Calculated properties

compound, method, remark, result
isolated Au adatom on Al(111) under 3% biaxial tensile strain, transition-state theory on RPBE with r2SCAN+rVV10's prefactor, "not checked against measurements; only a scale, as the barrier is under 3 kT", rate per path of hopping in the easiest direction (250 °C) 1.3e+11 s⁻¹; rate per path of hopping in the easiest direction (400 °C) 2.3e+11 s⁻¹
lone F ad-atom on Au(100), transition-state theory on PBEsol with r2SCAN+rVV10's prefactor, "the same calculation in r2SCAN+rVV10 missed its lab check on barriers; only a scale, as the barrier is under 3 kT", rate per path of hopping in the easiest direction (400 °C) 2.9e+11 s⁻¹
a single Co adatom on Mo(110) with Bi in a quarter of its top layer, transition-state theory on PBEsol with r2SCAN+rVV10's prefactor, "not checked against measurements; the adatom is metastable, as it's lower once it enters or rearranges the surface; functionals disagree on its spin; the added element's arrangement is assumed", rate per path of hopping in the easiest direction (25 °C) 4e-08 s⁻¹; rate per path of hopping in the easiest direction (100 °C) 0.00043 s⁻¹; rate per path of hopping in the easiest direction (250 °C) 18 s⁻¹; rate per path of hopping in the easiest direction (400 °C) 6300 s⁻¹
Co monomer on Cu(111) with a quarter of the first-layer atoms replaced by Pt, transition-state theory on r2SCAN+rVV10, not checked against measurements; the added element's arrangement is assumed, rate per path of hopping in the easiest direction (25 °C) 2.4e+09 s⁻¹; rate per path of hopping in the easiest direction (100 °C) 9.8e+09 s⁻¹; rate per path of hopping in the easiest direction (250 °C) 4.8e+10 s⁻¹; rate per path of hopping in the easiest direction (400 °C) 1.2e+11 s⁻¹
lone Si ad-atom on Zr(0001), transition-state theory on RPBE with PBEsol's prefactor, the same calculation in r2SCAN+rVV10 missed its lab check on barriers; the program warned about an electronic state; the slab's magnetism may be an artefact, rate per path of hopping in the easiest direction (25 °C) 9.5e+10 s⁻¹; rate per path of hopping in the easiest direction (100 °C) 2.2e+11 s⁻¹
one Ti adatom on the Ru(0001) surface biaxially compressed by 3%, transition-state theory on RPBE with r2SCAN+rVV10's prefactor, not checked against measurements, rate per path of hopping in the easiest direction (25 °C) 8.2e+06 s⁻¹; rate per path of hopping in the easiest direction (100 °C) 1.1e+08 s⁻¹; rate per path of hopping in the easiest direction (250 °C) 2.1e+09 s⁻¹; rate per path of hopping in the easiest direction (400 °C) 1.1e+10 s⁻¹
isolated Sb adatom on clean β-Si3N4(0001), transition-state theory on PBEsol with r2SCAN+rVV10's prefactor, "the same calculation in r2SCAN+rVV10 missed its lab check on barriers; the surface is metastable, as it has a lower form", rate per path of hopping in the easiest direction (25 °C) 1.2e-14 s⁻¹; rate per path of hopping in the easiest direction (100 °C) 2.9e-09 s⁻¹; rate per path of hopping in the easiest direction (250 °C) 0.0039 s⁻¹; rate per path of hopping in the easiest direction (400 °C) 9.5 s⁻¹
V adatom on θ-TaN(0001) with 1 ML NH at the next N sites, transition-state theory on r2SCAN+rVV10 with rev-vdW-DF2's prefactor, this method missed its lab check on barriers; the program warned about an electronic state; the slab's magnetism may be an artefact; an idealized termination, rate per path of hopping in the easiest direction (25 °C) 3.5e-12 s⁻¹; rate per path of hopping in the easiest direction (100 °C) 2.9e-07 s⁻¹; rate per path of hopping in the easiest direction (250 °C) 0.12 s⁻¹; rate per path of hopping in the easiest direction (400 °C) 160 s⁻¹
a single Fe adatom on bare ZrN(100), transition-state theory on r2SCAN+rVV10, this method missed its lab check on barriers; the program warned about an electronic state, rate per path of hopping in the easiest direction (25 °C) 6.3e-05 s⁻¹; rate per path of hopping in the easiest direction (100 °C) 0.17 s⁻¹; rate per path of hopping in the easiest direction (250 °C) 1400 s⁻¹; rate per path of hopping in the easiest direction (400 °C) 200000 s⁻¹
isolated Ni adatom on Ti(0001) under 1.5% biaxial tensile strain, transition-state theory on RPBE, "not checked against measurements; the adatom is metastable, as it's lower once it enters or rearranges the surface; the prefactor is assumed, and may be tenfold off; only a scale, as the barrier is under 3 kT", rate per path of hopping in the easiest direction (400 °C) 1.1e+12 s⁻¹
a single Co adatom on monolayer 1T-HfSe2, transition-state theory on HSE06//r2SCAN+rVV10 with r2SCAN+rVV10's prefactor, the same calculation in r2SCAN+rVV10 missed its lab check on barriers; the program warned about an electronic state; may depend on the cell and k-mesh; functionals disagree on its spin, rate per path of hopping in the easiest direction (25 °C) 110000 s⁻¹; rate per path of hopping in the easiest direction (100 °C) 3.7e+06 s⁻¹; rate per path of hopping in the easiest direction (250 °C) 2.1e+08 s⁻¹; rate per path of hopping in the easiest direction (400 °C) 2e+09 s⁻¹
one Ag adatom on the Pt(111) surface biaxially compressed by 3%, transition-state theory on PBEsol with r2SCAN+rVV10's prefactor, not checked against measurements, rate per path of hopping in the easiest direction (25 °C) 2.7e+10 s⁻¹; rate per path of hopping in the easiest direction (100 °C) 5.9e+10 s⁻¹
a single Rh adatom on bare β-Mo2N(001), transition-state theory on RPBE with rev-vdW-DF2's prefactor, the same calculation in r2SCAN+rVV10 missed its lab check on barriers, rate per path of hopping in the easiest direction (25 °C) 5.1e-07 s⁻¹; rate per path of hopping in the easiest direction (100 °C) 0.0025 s⁻¹; rate per path of hopping in the easiest direction (250 °C) 40 s⁻¹; rate per path of hopping in the easiest direction (400 °C) 8600 s⁻¹
"a single Zr adatom on bare α-quartz SiO2(0001), closed by siloxane bridges", transition-state theory on r2SCAN+rVV10, this method missed its lab check on barriers; the search for paths was incomplete, rate per path of hopping in the easiest direction (25 °C) 1.9e+10 s⁻¹; rate per path of hopping in the easiest direction (100 °C) 5.4e+10 s⁻¹
a single Na adatom on Ta(110), transition-state theory on RPBE, "the same calculation in r2SCAN+rVV10 missed its lab check on barriers; the prefactor is assumed, and may be tenfold off; only a scale, as the barrier is under 3 kT", rate per path of hopping in the easiest direction (25 °C) 1.7e+12 s⁻¹; rate per path of hopping in the easiest direction (100 °C) 2.8e+12 s⁻¹; rate per path of hopping in the easiest direction (250 °C) 5.2e+12 s⁻¹; rate per path of hopping in the easiest direction (400 °C) 7.9e+12 s⁻¹
"a single Sn adatom on bare TiN(111), ending in Ti", transition-state theory on r2SCAN+rVV10 with rev-vdW-DF2's prefactor, "this method missed its lab check on barriers; the program warned about an electronic state; the slab's magnetism may be an artefact; only a scale, as the barrier is under 3 kT", rate per path of hopping in the easiest direction (250 °C) 1e+11 s⁻¹; rate per path of hopping in the easiest direction (400 °C) 1.9e+11 s⁻¹
"single Zn adatom on fully H-passivated 4H-SiC(0001), one H on every outermost Si atom", transition-state theory on PBEsol, "the same calculation in r2SCAN+rVV10 missed its lab check on barriers; a barrier under about 0.01 eV isn't resolved; the prefactor is assumed, and may be tenfold off; only a scale, as the barrier is under 3 kT", rate per path of hopping in the easiest direction (25 °C) 5.3e+12 s⁻¹; rate per path of hopping in the easiest direction (100 °C) 6.9e+12 s⁻¹; rate per path of hopping in the easiest direction (250 °C) 1e+13 s⁻¹; rate per path of hopping in the easiest direction (400 °C) 1.3e+13 s⁻¹
lone Sb ad-atom on Hf(0001), transition-state theory on r2SCAN+rVV10 with PBEsol's prefactor, this method missed its lab check on barriers; the slab's magnetism may be an artefact, rate per path of hopping in the easiest direction (25 °C) 2.6e+10 s⁻¹; rate per path of hopping in the easiest direction (100 °C) 5.9e+10 s⁻¹
a single Nb adatom on Re(0001), transition-state theory on PBEsol with r2SCAN+rVV10's prefactor, the same calculation in r2SCAN+rVV10 missed its lab check on barriers, rate per path of hopping in the easiest direction (25 °C) 5.1e+08 s⁻¹; rate per path of hopping in the easiest direction (100 °C) 2.8e+09 s⁻¹; rate per path of hopping in the easiest direction (250 °C) 1.9e+10 s⁻¹; rate per path of hopping in the easiest direction (400 °C) 5.6e+10 s⁻¹
lone P ad-atom on Rh(111), transition-state theory on r2SCAN+rVV10 with PBEsol's prefactor, this method missed its lab check on barriers; the slab's magnetism may be an artefact, rate per path of hopping in the easiest direction (25 °C) 79000 s⁻¹; rate per path of hopping in the easiest direction (100 °C) 3e+06 s⁻¹; rate per path of hopping in the easiest direction (250 °C) 1.9e+08 s⁻¹; rate per path of hopping in the easiest direction (400 °C) 1.9e+09 s⁻¹
individual Pt atom on an uncovered RuO2(110) substrate, transition-state theory on r2SCAN+rVV10 with rev-vdW-DF2's prefactor, this method missed its lab check on barriers; the slab's magnetism may be an artefact, rate per path of hopping in the easiest direction (25 °C) 3.4 s⁻¹; rate per path of hopping in the easiest direction (100 °C) 960 s⁻¹; rate per path of hopping in the easiest direction (250 °C) 590000 s⁻¹; rate per path of hopping in the easiest direction (400 °C) 2.1e+07 s⁻¹
lone Cu adatom on biaxially stretched single-layer WS2 (3% tensile strain), transition-state theory on r2SCAN+rVV10, this method missed its lab check on barriers, rate per path of hopping in the easiest direction (25 °C) 7e+07 s⁻¹; rate per path of hopping in the easiest direction (100 °C) 6.5e+08 s⁻¹; rate per path of hopping in the easiest direction (250 °C) 8.4e+09 s⁻¹; rate per path of hopping in the easiest direction (400 °C) 3.4e+10 s⁻¹
lone Zn ad-atom on Pd(100), transition-state theory on RPBE with PBEsol's prefactor, the same calculation in r2SCAN+rVV10 missed its lab check on barriers; the slab's magnetism may be an artefact, rate per path of hopping in the easiest direction (25 °C) 210 s⁻¹; rate per path of hopping in the easiest direction (100 °C) 25000 s⁻¹; rate per path of hopping in the easiest direction (250 °C) 5.8e+06 s⁻¹; rate per path of hopping in the easiest direction (400 °C) 1.2e+08 s⁻¹
lone Al ad-atom on Nb(110), transition-state theory on r2SCAN+rVV10, this method missed its lab check on barriers, rate per path of hopping in the easiest direction (25 °C) 5.3e+07 s⁻¹; rate per path of hopping in the easiest direction (100 °C) 5e+08 s⁻¹; rate per path of hopping in the easiest direction (250 °C) 6.5e+09 s⁻¹; rate per path of hopping in the easiest direction (400 °C) 2.7e+10 s⁻¹
a single In adatom on monolayer MoTe2, transition-state theory on HSE06//r2SCAN+rVV10 with r2SCAN+rVV10's prefactor, "the same calculation in r2SCAN+rVV10 missed its lab check on barriers; only a scale, as the barrier is under 3 kT", rate per path of hopping in the easiest direction (400 °C) 1.3e+11 s⁻¹
single vanadium adatom on the clean (100) surface of silicon with a p(2×2) buckled-dimer reconstruction, transition-state theory on r2SCAN+rVV10, "this method missed its lab check on barriers; a lower route may have been missed; the adatom is metastable, as it's lower once it enters or rearranges the surface; it lies within the top layers, so is no ordinary adatom; assumes that the spin changes freely along the path; functionals disagree on its spin", rate per path of hopping in the easiest direction (25 °C) 8.9e-05 s⁻¹; rate per path of hopping in the easiest direction (100 °C) 0.25 s⁻¹; rate per path of hopping in the easiest direction (250 °C) 2200 s⁻¹; rate per path of hopping in the easiest direction (400 °C) 340000 s⁻¹
lone Mg ad-atom on W(211), transition-state theory on RPBE with PBEsol's prefactor, the same calculation in r2SCAN+rVV10 missed its lab check on barriers, rate per path of hopping in the easiest direction (25 °C) 3.6e+08 s⁻¹; rate per path of hopping in the easiest direction (100 °C) 2.2e+09 s⁻¹; rate per path of hopping in the easiest direction (250 °C) 1.8e+10 s⁻¹; rate per path of hopping in the easiest direction (400 °C) 5.5e+10 s⁻¹
lone Y ad-atom on Fe(100), transition-state theory on RPBE, the same calculation in r2SCAN+rVV10 missed its lab check on barriers, rate per path of hopping in the easiest direction (25 °C) 4.1e+10 s⁻¹; rate per path of hopping in the easiest direction (100 °C) 9e+10 s⁻¹
lone Hf ad-atom on Ir(100), transition-state theory on RPBE with r2SCAN+rVV10's prefactor, the same calculation in r2SCAN+rVV10 missed its lab check on barriers, rate per path of hopping in the easiest direction (25 °C) 1.8e-08 s⁻¹; rate per path of hopping in the easiest direction (100 °C) 0.00020 s⁻¹; rate per path of hopping in the easiest direction (250 °C) 7.7 s⁻¹; rate per path of hopping in the easiest direction (400 °C) 2700 s⁻¹